{"formula": "W2CrRh9", "sg": "P4/mmm", "xc": "DFT (r2SCAN)", "bulk modulus [GPa]": 273}
{"formula": "tetragonal TaO₂", "sg": "I4₁/amd", "xc": "DFT (r2SCAN)", "bulk modulus [GPa]": 218}
{"formula": "hexagonal AgCuCr₂O₄", "sg": "P-6m2", "xc": "r²SCAN+U", "bulk modulus [GPa]": 166}
{"formula": "La2MnFe2", "sg": "C2/m", "xc": "DFT (r2SCAN)", "bulk modulus [GPa]": 50}